Computed values

We ran HSE06 on Sc3RuGa2Al3 (#189) and found that its bulk modulus K is 105 GPa.
We ran GGA-PBEsol on HgZn2S3 (P3m1) and found that its C13 is 48.61 GPa, its C33 is 132.1 GPa, its C44 is 23.18 GPa, its Poisson's ratio νH in the Hill approximation is 0.337, its polycrystalline P-wave velocity is 4.325 km/s and its S-wave velocity of the polycrystalline material is 2.146 km/s.
We ran HSE06 on Ba2InTe4 (#11) and found that its electronic DOS in a window of about ±0.4 eV centered on the Fermi energy is 0.063 states/eV per atom.
When NaLiTe(100) (#129) (13.4-Å-thick slab) is calculated with GGA-PBEsol, the conduction band minimum below the vacuum level is 2.6 eV.
We ran GGA-PBEsol on Ni substituting for Si (next to 3 Hf and 6 Pt) in Hf3Pt4Si4 (C2/m) (1 in 12) and found that its substitution energy E_sub is 1.5 eV.
We ran HSE06 on substitutional In on the Sn site in Y5Ga2Sn (#69) (on 1 of 4 sublattice sites) and found that its substitution energy E_sub is 0.7 eV.
We ran WC on SrAgCu2Sb2(10-10) (#164) (11.4-Å-thick slab) and found that its vacuum work function is 4.3 eV.
When GdPtSi(110) (#109) (11.6-Å-thick slab) is calculated with GGA-PBEsol, the vacuum work function is 3.8 eV.
We ran MACE-MPA-0 (machine-learned potential) on substitutional As on the Ge site (next to 3 Ge and 1 Sn) in ordered Sn0.6Ge0.4 (#8) (on 1 of 12 sublattice sites) and found that its substitution energy E_sub is 0.1 eV.
We ran rMS-RPBEl on substitutional Y on the Rh site in WRh3 (#194) (on 1 of 18 sublattice sites) and found that its electronic DOS in a window of about ±0.4 eV centered on the Fermi energy is 0.743 states/eV per atom.
We ran r²SCAN on substitutional Cu on the Ag site in Ba4MgAg2 (#194) (on 1 of 12 sublattice sites) and found that its electronic DOS in a window of about ±0.4 eV centered on the Fermi energy is 0.912 states/eV per atom.
When IrPt8 (#139) is calculated with GGA-PBEsol, the C33 is 383.4 GPa, the C44 is 96.63 GPa, the Poisson's ratio νH in the Hill approximation is 0.375, the polycrystalline P-wave velocity is 4.332 km/s, the S-wave velocity of the polycrystalline material is 1.938 km/s and the Debye temperature from elastic constants is 264.3 K.
When HfZr2TiMo2O12 (#1) is calculated with GGA-PBEsol, the E_f is -2.9 eV/atom.
When CaY2Au3 (#123) is calculated with r²SCAN, the electronic DOS in a window of about ±0.4 eV centered on the Fermi energy is 0.559 states/eV per atom.
When substitutional S on the As site (site 1 of 2) in ordered InP0.75As0.25 (#156) (on 1 of 6 sublattice sites) is calculated with GGA-PBEsol, the substitution energy E_sub is -0.1 eV.
When Sr5SnSe6(010) (#12) (19.6-Å-thick slab) is calculated with r²SCAN, the average nearest-neighbour interatomic distance is 3.031 angstrom, the slab thickness between the outermost nuclei is 17.72 angstrom and the smallest interatomic separation is 2.865 angstrom.
We ran GGA-PBEsol on SrPO3F (#14) and found that its lowest zone-center optical phonon frequency (negative if imaginary) is 76.72 cm⁻¹.
When a 2D sheet of SnPtO4 (#12) (3-layer) is calculated with HSE06+D3 (remark: doubtful), the hole effective mass mh* harmonically averaged over directions is 2.814 m_e.
We ran vdW-DF3-opt2 on the (100) surface of Zr4Zn2S (C2/m) (13.3 Å film) and found that its calculated bandgap is 0.0 eV.
We ran GGA-PBEsol on PdTe5(100) (#10) (5.1-Å-thick slab) and found that its specific surface energy is 0.3 J m⁻².
When substitutional Ti on the vanadium site (site 1 of 2) in HfV2MoO6 (#146) (on 1 of 8 sublattice sites) is calculated with r²SCAN (remark: doubtful), the calculated widest band gap in the vicinity of the Fermi level is 0.694 eV and the calculated energy separation between the highest filled and lowest empty states is 0.000 eV.
We ran PET-OMat-S (machine-learned potential) on substitutional Rh on the Ir site in MgIrZn2 (#139) (on 1 of 9 sublattice sites) and found that its substitution energy E_sub is -0.3 eV.
We ran r2SCAN+D3(BJ) on a neutral Pt-on-Se antisite (site 3 of 4) in Pt5S5Se4Te (P3m1) (45-atom cell, from the pure elements) and found that its formation energy E_f is 1.0 eV.
We ran mTASK on the (010) surface of Mg6InGa5 (C2/m) (19.3 Å film) and found that its electronic DOS in a window of about ±0.2 eV centered on the Fermi energy is 0.332 states/eV per atom.